DFT results

Compound  Symmetry  System  Method  Longest Au–neighbour distance in the first coordination sphere [Å]  Mean transverse strain ε_trans [%]
Mg4AuBi2Sb3  Pm, #6  +2.4% [100] uniaxial strain  DFT-PBE  2.760  -0.642